Within MACE-MPA-0 (machine-learned potential), SrMnIrAs2 (space group F222) is found to have a Debye temperature (elastic) of 224.0 K.
Within r²SCAN, Hf3PAs (space group Cmcm) is found to have a Debye temperature (elastic) of 274.2 K.
CsAcTe2 (space group P6_3/mmc) was studied in r²SCAN, where its Debye temperature (elastic) equals 143.3 K.
Pt2CuZn (space group Fm-3m) was studied in PET-OMAD-S (machine-learned potential), where its Debye temperature (elastic) equals 215.8 K.
Within GGA-PBEsol, Ni5Si2 (space group C2/c) (remark: doubtful: it relaxed to a cell whose proportions differ from the given one's by over 8%) is found to have a Debye temperature (elastic) of 405.5 K.
Within WC, WRu2Zn (space group P4/mmm) is found to have a Debye temperature (elastic) of 366.5 K.
Within HSE06, SrZnGe2O6 (space group R-3) is found to have a Debye temperature (elastic) of 474.1 K.
BaSrCdLaTe4 (space group P2/m) was studied in GGA-PBEsol, where its Debye temperature (elastic) equals 175.7 K.
In2WO6 (space group I-42m) was studied in LDA, where its Debye temperature (elastic) equals 363.0 K.
Within GGA-PBEsol, Ti3B2O (space group C2/m) is found to have a Debye temperature (elastic) of 747.7 K.
BaSrPb (space group P4/nmm) was studied in HISS, where its Debye temperature (elastic) equals 147.4 K.
Li (space group I4/mmm) was studied in HSE06, where its Debye temperature (elastic) equals 368.4 K. As measured, Li (phase not stated) has a Debye temperature of 344 K (limit as T approaches 0 K).
Within PET-OMAD-S (machine-learned potential), ordered Ga0.5Al0.5P0.5Sb0.5 (space group P2/m) is found to have a Debye temperature (elastic) of 268.0 K.
CdScPS (space group R3m) was studied in GGA-PBEsol, where its Debye temperature (elastic) equals 206.7 K.
Ta2PtSi2 (space group Immm) was studied in r²SCAN, where its Debye temperature (elastic) equals 393.8 K.
Ca2HgO3 (space group Immm) was studied in LDA, where its Debye temperature (elastic) equals 344.6 K.